Calculated properties

According to rev-vdW-DF2, a neutral Cu-on-La antisite (Cu_La) in La2Ir3CuAl4 (#21) (relative to the pure elements, supercell of 30 atoms) (remark: doubtful: it includes the strain energy of another functional's geometry) has a defect formation energy of 3.17 eV.